Simulation summary

GGA-PBE run on NdTe (Fm-3m) finished: density of states within about 0.2 eV of the Fermi level = 2.497 states/eV per atom, mean Fermi velocity = 0.980 10⁵ m/s, spin polarisation near the Fermi level = 88.93 %, largest spin moment on one atom = 3.300 μB [expt.: ordered moment 1.1 μB (cubic, for Nd, 4.2 K)]
r²SCAN run on InBAsSb (R3m) (remark: doubtful) finished: density of states within about 0.2 eV of the Fermi level = 0.298 states/eV per atom
GGA-PBE run on PtNi₃Ge₂Si₂ (Pm), +2% uniaxial strain parallel to [001] finished: density of states within about 0.2 eV of the Fermi level = 0.325 states/eV per atom
TPSS run on zirconium molybdenum nitride (ZrMoN₂) (R3̄m), pressurized to 10 GPa finished: density of states within about 0.2 eV of the Fermi level = 0.502 states/eV per atom, mean Fermi velocity = 5.002 10⁵ m/s